r²SCAN run on BeAl2O4 (Fd-3m) finished: volumetric mass density = 3.71 g/cc, cohesive energy per atom = 6.37 eV/atom [experiment: BeAl2O4 (chrysoberyl, Pnma): density 3.73 g/cm³]
r²SCAN+D4 run on trigonal Y₂H₅Cl (P3m1, no. 156) finished: formation energy = -1.07 eV/atom
r²SCAN+rVV10 run on LiMnSb (P4222) finished: volumetric mass density = 4.62 g/cc, cohesive energy per atom = 3.07 eV/atom
GGA-PBE run on CaPb3N (Pm-3m) finished: maximum local magnetic moment = 0.41 μ_B, saturation magnetization = 0.04 T, unsigned degree of spin polarisation at EF = 33 %, energy by which FM order is favored over the best competing order = 7 meV per magnetic atom